Calculated properties

Q: What does r2SCAN + T-matrix and Boltzmann transport give for Al on Si's site in 3C-SiC [F-43m] (charge -1, no free-carrier scattering, 1e20 defects/cm³) (remark: this method missed its lab check on dopants that give free carriers; the defect's scattering is probably a little low)?
A: The κ_ph at 300 K for a 20 nm phonon-boundary scattering length is 36.1 W m⁻¹ K⁻¹, the κ_ph at 300 K for a 100 nm phonon-boundary scattering length is 102 W m⁻¹ K⁻¹ and the κ_ph at 300 K for a 1000 nm phonon-boundary scattering length is 236 W m⁻¹ K⁻¹.